Calculated properties

Ti3Si2 (P4/mbm) was studied in rSCAN, where its theoretical band gap equals 0.00 eV.
Lu(Y) in SrYIr4 (F-43m) (1 in 4) was studied in HSE06, where its density of states within about 0.4 eV of the Fermi energy equals 0.569 states/eV per atom.
Within HSE06, the (110) surface of Mg5PdCu4 (P4/mmm) (4.4 Å film) (remark: doubtful: it includes the strain energy of another functional's geometry) is found to have a surface energy σ of 0.98 J/m^2.
Within LDA, the (100) surface of VMo (Pmmn) (9.2 Å film) is found to have a density of states within about 0.2 eV of the Fermi energy of 1.064 states/eV per atom.
Na substituting for Li in LiRuO3 (R-3c) (1 in 8) was studied in r2SCAN-L (remark: doubtful: a missing or small moment may come from starting with too little spin, or none), where its density of states within about 0.4 eV of the Fermi energy equals 0.645 states/eV per atom.
Sr2CuF8 (C2/m) was studied in PBEsol, where its onset energy of strong light absorption (abs. coeff. 10/μm) equals 1.443 eV, its reflectivity at 589 nm equals 13.65 %, its refractive index n (λ = 589 nm) equals 1.481, its k at 589 nm equals 0.840, its refractive index n (λ = 193 nm) equals 1.372 and its k at 193 nm equals 0.000.
Ca3Sc2HfAs6 (C2/m) was studied in LDA (remark: doubtful: it includes the strain energy of another functional's geometry), where its heat of formation equals -1.25 eV per atom.
Within PBEsol+D3(BJ), the (0001) surface of Bi2S3 (R-3c) (9.3 Å film) (remark: doubtful: it includes the strain energy of another functional's geometry) is found to have a surface energy σ of 0.62 J/m^2.
Within r2SCAN, Fe5Co6Si (Immm) is found to have a volume of 11.3 A^3/atom.
Ta(Nb) (site 1 of 2) in Hf2Nb3C5 (C2/m) (1 in 9) was studied in SevenNet-l3i5 (machine-learned potential), where its energy of substitution equals -0.33 eV.
The (001) surface of MgCd4O5 (I4/m) (9.2 Å film) was studied in HSE12, where its theoretical band gap equals 2.02 eV.
Within vdW-DF-cx, Mg(Zn) in Sr2Ag3Zn (Fmmm) (1 in 6) (remark: doubtful: it includes the strain energy of another functional's geometry) is found to have an energy of substitution of 0.20 eV.